Computed values

Formula  Case  Functional  Remark  Result
oxygen vacancy with incorporated sulfur near the interface between amorphous SiO2 and the amorphous InGaZnO4 beneath it  0.8 Å into the amorphous InGaZnO4 from interface 1  HISS  one site in one model; shallow levels aren't counted; the passivant doesn't stay bonded at the defect; includes a wider rearrangement of the stack; a more oxidized form may be more stable; its depth differs with its charge  stable charge with the Fermi level at the VBM of amorphous InGaZnO4 6 e
2×2 In adatom structure of clean InN(0001)  reaction Al(CH3)3(g) → Al(CH3)2* + CH3* (dissociative adsorption; Al(CH3)2 goes to the In rest atom and CH3 to the In adatom) at an adatom and the nearest rest atom (bare In and bare In), 1.30 nm² cell  transition-state theory on r2SCAN+rVV10  this method missed its lab check on barriers  log10 of the rate constant of crossing the barrier in s⁻¹ (from the adsorbed state, 400 °C) 11.4; log10 of the rate constant of crossing the barrier in s⁻¹ (from the adsorbed state, 550 °C) 11.8; log10 of the rate constant of crossing the barrier in s⁻¹ (from the adsorbed state, 700 °C) 12.1